First-principles data

r2SCAN predicts that hexagonal TaC [P6<sub>3</sub>/mmc] has a shear modulus of 228 GPa and a Young's modulus of elasticity of 559 GPa. Experiment gives TaC (Fm-3m) a shear modulus of 221 GPa and a Young's modulus of 560 GPa.